DFT results

[r²SCAN+rVV10] Sr₂PdHg (P2₁/m, no. 11): formation energy = -0.6 eV per atom
[r2SCAN] InCr4S8 (F-43m): formation energy = -0.9 eV per atom
[r2SCAN] CaHf₅O₁₁ (Cmcm, no. 63): formation energy = -3.7 eV per atom
[r2SCAN] Zn₂OTe (I4̄2d, no. 122): formation energy = -0.9 eV per atom